First-principles data

the first transition state in the aqueous cleavage of the Ge-S bond of GeH2(OH)-SGeH3 (a cluster model of GeS2) by HF, 3 further explicit waters, etchant at 1 mol/L, associative path; at this point: Ge-F forms and 2 H transfers; ωB97M-V/SMD//B3LYP-D4; Wiberg bond index of the Ge–S bond to the leaving group: 0.77; IAO partial charge of the central Ge: 0.95 e; IAO-derived partial atomic charge on the S being displaced: -0.58 e; Ge-F Wiberg bond order (forming bond): 0.25
second transition state in the aqueous cleavage of the Ge-S bond of Ge(OH)3-SGeH3 (a cluster model of sulfur-passivated germanium) by H2O2 (keeping its O-O bond), 3 further explicit waters, etchant at 1 mol/L, associative path; at this point: H transfer; ωB97M-V/SMD//B3LYP-D4; Wiberg bond index of the Ge–S bond to the leaving group: 0.56; IAO partial charge of the central Ge: 1.59 e; IAO-derived partial atomic charge on the S being displaced: -0.30 e
TS1 (aqueous Ge–S cleavage by OH⁻, GeH2(OH)-SGeH3 cluster model of GeS2), 3 further explicit waters, etchant at 1 mol/L, associative path; at this point: Ge-O forms and H transfer; ωB97M-V/SMD//B3LYP-D4; Wiberg bond index of the Ge–S bond to the leaving group: 0.72; IAO partial charge of the central Ge: 0.94 e; IAO-derived partial atomic charge on the S being displaced: -0.59 e; Ge-O Wiberg bond order (forming bond): 0.29
first transition state in the aqueous oxidation of the Ge-S bond of GeH2(OH)-SGeH3 (a cluster model of GeS2) by H2O2, 3 further explicit waters, etchant at 1 mol/L, multistep oxidation; at this point: S-O forms, O-O breaks and 2 H transfers; ωB97M-V/SMD//B3LYP-D4 (remark: probably too high, as this functional overestimates saddles with a long O-O bond); Wiberg bond index of the Ge–S bond to the leaving group: 0.84; IAO partial charge of the central Ge: 0.93 e; IAO-derived partial atomic charge on the S being displaced: -0.19 e
the intermediate in the aqueous cleavage of the Ge-S bond of Ge(OH)3-SGeH3 (a cluster model of sulfur-passivated germanium) by H3PO4, 3 further explicit waters, etchant at 1 mol/L, associative path; at this point: adduct; ωB97M-V/SMD//B3LYP-D4; Wiberg bond index of the Ge–S bond to the leaving group: 0.95; IAO partial charge of the central Ge: 1.48 e; IAO-derived partial atomic charge on the S being displaced: -0.46 e
the second transition state in the aqueous cleavage of the Ge-S bond of Ge(OH)3-SGeH3 (a cluster model of sulfur-passivated germanium) by OH⁻, 3 further explicit waters, etchant at 1 mol/L, associative path; at this point: Ge-S breaks; ωB97M-V/SMD//B3LYP-D4; Wiberg bond index of the Ge–S bond to the leaving group: 0.29; IAO partial charge of the central Ge: 1.66 e; IAO-derived partial atomic charge on the S being displaced: -0.76 e
third transition state in the aqueous cleavage of the Ge-S bond of Ge(OH)3-SGeH3 (a cluster model of sulfur-passivated germanium) by HF with H3O⁺, 3 further explicit waters, etchant at 1 mol/L, its parts already together, associative path; at this point: Ge-S breaks; ωB97M-V/SMD//B3LYP-D4; Wiberg bond index of the Ge–S bond to the leaving group: 0.21; IAO partial charge of the central Ge: 1.78 e; IAO-derived partial atomic charge on the S being displaced: -0.28 e
the intermediate in the aqueous cleavage of the Ge-S bond of Ge(OH)3-SGeH3 (a cluster model of sulfur-passivated germanium) by OH⁻, 3 further explicit waters, etchant at 1 mol/L, associative path; at this point: adduct; ωB97M-V/SMD//B3LYP-D4; Wiberg bond index of the Ge–S bond to the leaving group: 0.81; IAO partial charge of the central Ge: 1.50 e; IAO-derived partial atomic charge on the S being displaced: -0.52 e
second intermediate in the aqueous cleavage of the Ge-S bond of Ge(OH)3-SGeH3 (a cluster model of sulfur-passivated germanium) by H2O2 (keeping its O-O bond), 3 further explicit waters, etchant at 1 mol/L, associative path; at this point: adduct; ωB97M-V/SMD//B3LYP-D4; Wiberg bond index of the Ge–S bond to the leaving group: 0.34; IAO partial charge of the central Ge: 1.66 e; IAO-derived partial atomic charge on the S being displaced: -0.22 e